ordered Sr$_{1.5}$Ca$_{1.5}$Ag$_2$ (space group Amm2)
functional: r2SCAN
electronic density of states at the Fermi level N(E$_F$): 0.77 per eV per atom

YRuPdGe2 (space group I-4m2)
functional: r2SCAN
electronic density of states at the Fermi level N(E$_F$): 0.48 per eV per atom

Sc-Mg-Rh-Ga compound Sc$_5$Mg$_2$Rh$_2$Ga (space group P4/mbm)
functional: r2SCAN
electronic density of states at the Fermi level N(E$_F$): 0.83 per eV per atom

Ba-Rh-Pd compound Ba$_6$RhPd$_3$ (space group P2$_1$/c)
functional: r2SCAN
electronic density of states at the Fermi level N(E$_F$): 0.60 per eV per atom

CaGa3Al4 (space group P4/mmm)
functional: r2SCAN
electronic density of states at the Fermi level N(E$_F$): 0.19 per eV per atom

Ba-Y-Ga compound BaY$_2$Ga$_6$ (space group P6/mmm)
functional: r2SCAN
electronic density of states at the Fermi level N(E$_F$): 0.47 per eV per atom

YMn2Al (space group Pmc21)
functional: r2SCAN
electronic density of states at the Fermi level N(E$_F$): 0.30 per eV per atom

Ce4TiO4S4 (space group C2/m)
functional: r2SCAN
electronic density of states at the Fermi level N(E$_F$): 0.63 per eV per atom

niobium ruthenium germanide (NbRuGe) (space group Ima2)
functional: r2SCAN
electronic density of states at the Fermi level N(E$_F$): 0.60 per eV per atom

Rh-Cu-Al compound RhCu$_3$Al$_4$ (space group P4/mmm)
functional: r2SCAN
electronic density of states at the Fermi level N(E$_F$): 0.33 per eV per atom

Cu$_2$HgSnTeS$_3$ (space group Cm)
functional: r2SCAN
electronic density of states at the Fermi level N(E$_F$): 0.005 per eV per atom

Sn2SeS (space group R-3m)
functional: r²SCAN+rVV10
electronic density of states at the Fermi level N(E$_F$): 0.016 per eV per atom

LaPd2Ga (space group Pnma)
functional: r2SCAN
electronic density of states at the Fermi level N(E$_F$): 0.46 per eV per atom

Y-Sc-Pd-Pt compound YScPdPt (space group F$\bar{4}$3m)
functional: r2SCAN
electronic density of states at the Fermi level N(E$_F$): 0.57 per eV per atom

Ni-Rh-Ga compound Ni$_2$RhGa$_3$ (space group P4/mmm)
functional: r2SCAN
electronic density of states at the Fermi level N(E$_F$): 0.34 per eV per atom

barium nickel plutonium selenide (BaNiPuSe$_3$) (space group Cmcm)
functional: r²SCAN+rVV10
electronic density of states at the Fermi level N(E$_F$): 0.54 per eV per atom